With HSE06 ΔSCF on r2SCAN+rVV10 geometries, we obtain for a surface Hf atom (bonded to 5 O; 3.1 Å below the adsorbate-free surface's top heavy atom) beside reacted SiH2 (turned into H3OSi (with OH from the slab, on O)) on amorphous HfO$_2$ surface at a coverage of 6.7 OH per nm² (coverage 0.84 per nm²) (remark: its lab check passed, but had no case like this; one small patch, and a learned potential made the glass; other products may be lower; less sure, as electrons probably drifted into a level that the hole pulls down; less sure for a transition metal in a compound) a XPS chemical shift of Hf 4f7/2 from the substrate component of -0.33 eV.

Calculations on a Hf atom (bonded to 4 O, and to Mo of the surface) of intact adsorbed Hf(OiPr)4 on bare Mo(110) (coverage 0.65 per nm²) with RPBE ΔSCF on r2SCAN+rVV10 geometries (remark: not checked against measurements; less sure for a transition metal in a compound) yield a core-level Hf 4f7/2 binding-energy shift (relative to Hf bonded to 4 O in gaseous Hf(OiPr)4, after adding the adsorbate-free surface's work function) of -1.26 eV.